Simulation summary

compound & space group & case & theory & remark & result & experimental value \\
\hline
Hf(CN2)2 & Pbcn & - & DD-r²SCANH with spin-orbit coupling & - & calculated energy gap 4.81 eV & - \\
osmium antimonide OsSb$_{3}$ & Im$\bar{3}$ & - & GGA-PBEsol & - & formation energy per atom 0.06 eV atom⁻¹ & - \\
thorium cobalt germanide ThCoGe$_{3}$ & I4mm & - & r²SCAN & - & shear modulus G 53 GPa; Young's modulus E 137 GPa & - \\
schafarzikite-type zinc antimonite & - & - & r²SCAN+rVV10 & - & magnetic moment 0.00 Bohr magnetons per atom & - \\
samarium nickel antimonide Sm$_{3}$Ni$_{6}$Sb$_{5}$ & P6$_{3}$/m & - & r²SCAN+rVV10 & - & formation energy per atom -0.66 eV atom⁻¹ & - \\
MgZn2-type ZrRu$_{2}$(10$\bar{1}$1) surface & - & - & r²SCAN & - & surface formation energy 2.50 J m-2 & - \\
lanthanum zinc oxide La$_{4}$Zn$_{2}$O & I4/mmm & - & r²SCAN & - & crystallographic density D$_{x}$ 6.18 g/cm³; decomposition energy ΔE$_{d}$ (compound minus competing phases) 40 meV atom⁻¹; cohesive energy (E$_{coh}$) 4.11 eV atom⁻¹; density of states at the Fermi level 0.41 per eV per atom & - \\
zinc beryllium oxide ZnBeO$_{2}$ & I$\bar{4}$2d & - & DD-RSH-CAM with spin-orbit coupling & - & calculated energy gap 6.33 eV & - \\
MnP-type iridium monosilicide & - & - & r²SCAN & - & crystallographic density D$_{x}$ 12.95 g/cm³; decomposition energy ΔE$_{d}$ (compound minus competing phases) -28 meV atom⁻¹; cohesive energy (E$_{coh}$) 6.63 eV atom⁻¹; density of states at the Fermi level 0.348 per eV per atom & density 13.067 g/cm³ (MnP type, X-ray density) \\
copper titanium tantalum oxide Cu$_{3}$TiTa$_{3}$O$_{11}$ & C2/c & - & r²SCAN+U & - & atomic volume 11.5 A^3/atom & - \\
yttrium indium telluride YInTe$_{2}$ & R$\bar{3}$m & - & r²SCAN+rVV10 & - & compression modulus 33 GPa & - \\
Rb7Na6Cu30Au14 & P4/mmm & wavelength: 633, thickness: 10 & r²SCAN & - & difference in reflectivity between polarization directions at a wavelength of 633 nm 2 points; CIELAB a* − b* 6.0 & - \\
zinc titanium nitride & I$\bar{4}$2d & - & HSE & - & calculated direct band gap 3.76 eV; crystallographic density D$_{x}$ 4.89 g/cm³; decomposition energy ΔE$_{d}$ (compound minus competing phases) 16 meV atom⁻¹ & - \\
Zn$_{3}$H$_{2}$Cl$_{4}$ & Fdd2 & temperature: 300 & Boltzmann equation in the hybrid HSE06 & - & average phonon linewidth-to-frequency ratio at room temperature from the Boltzmann transport equation with HSE06 9.44 % & - \\
silver scandium vanadium telluride AgScV$_{2}$Te$_{4}$ & P2$_{1}$/m & - & HSE & - & maximum atomic magnetic moment μ$_{max}$ 2.64 μ_B; magnetisation μ$_{0M}$ 0.00 T; min(E$_{non}$-FM) − E$_{FM}$ -77 meV per magnetic atom & - \\
barium tetraborate & P2$_{1}$2$_{1}$2 & - & HSE & - & calculated direct band gap 9.13 eV & - \\
delafossite LuAgO2 & R-3m & (01-12) surface & r²SCAN & - & surface formation energy 0.84 J m-2 & - \\
sodium thallium telluride NaTlTe$_{2}$ & I$\bar{4}$2d & - & r²SCAN+rVV10 & - & compression modulus 18 GPa & - \\
CuTeSeBr & P2$_{1}$/c & - & r²SCAN+rVV10 & - & compression modulus 22 GPa & - \\
cobalt tin tantalum oxide CoSnTa$_{2}$O$_{8}$ & P$\bar{4}$2$_{1}$m & - & r²SCAN+U & - & formation energy per atom -2.58 eV atom⁻¹ & - \\
VSi(PO4)2 & Pccn & - & r²SCAN+U & - & formation energy per atom -2.52 eV atom⁻¹ & - \\
Be$_{4}$BN$_{2}$ & R$\bar{3}$m & - & r²SCAN & - & atomic volume 7.0 A^3/atom & - \\
lead sulfide Pb$_{4}$S$_{7}$ & C2 & temperature: 300, bands: hse06, carriers: holes, doping: 19 & AMSET (r²SCAN's bands fitted to HSE06's, with spin-orbit coupling) & - & μ$_{p}$ at room temperature from AMSET 43 cm2/V·s; AMSET hole mobility along the second-best axis at room temperature 54 cm2/V·s; polar optical phonon (POP) fraction of intrinsic hole scattering at room temperature 96 %; inverse hole lifetime due to polar phonons in the impurity-free crystal at room temperature 102.0 per ps; hole mobility at p = 10¹⁹ cm⁻³ and 300 K (AMSET) 76 cm2/V·s; AMSET electrical conductivity at room temperature for a hole concentration of 10¹⁹ cm⁻³ 122 S/cm & - \\
Li3LuAt6 & C2 & - & HSE06 with independent particles, at long wavelengths & - & static-limit birefringence Δn(0) at the HSE06 independent-particle level 0.015; long-wavelength refractive index (HSE06-IPA) 2.11 & - \\
diiridium trisulfide & Pbcn & - & r²SCAN & - & compression modulus 191 GPa & - \\
NaMoSbO$_{4}$F$_{2}$ & P$\bar{4}$2$_{1}$m & - & r²SCAN+rVV10 & - & atomic volume 13.8 A^3/atom & - \\
In4Te2S & P21212 & - & HSE & - & calculated energy gap 0.77 eV & - \\
copper zinc tin sulphide(110) surface & Pmn2$_{1}$ & - & r²SCAN & - & surface formation energy 0.34 J m-2 & - \\
copper gallium aluminum oxide Cu$_{3}$GaAl$_{2}$O$_{6}$ & P$\bar{3}$m1 & - & r²SCAN & - & ε$_{∞}$ (r2SCAN) 5.32 & - \\
PbGe$_{2}$O$_{6}$(10$\bar{1}$0) surface & P321 & - & r²SCAN & - & surface formation energy 1.23 J m-2 & - \\
LaY2Si6N11 & P4bm & (001) surface & r²SCAN & may be polar & surface formation energy 2.16 J m-2 & - \\
titanite-type CaSi2O5 & C2/c & - & r²SCAN & the crystal is unstable & energy released on reaction with ice 1.25 eV per molecule & - \\